DFT results

monoclinic BiZnVO5 in P2_1/c
functional: DFT-HSE06
average volume per atom: 14.2 Å^3/atom

Nd3SbO7 in Cmcm
functional: DFT-r2SCAN
average volume per atom: 14.4 Å^3/atom

orthorhombic ErHgIn2 in Cmcm
functional: r2SCAN+rVV10
average volume per atom: 23.2 Å^3/atom

cubic Mn2VGe in Fm-3m
functional: DFT-r2SCAN
average volume per atom: 13.9 Å^3/atom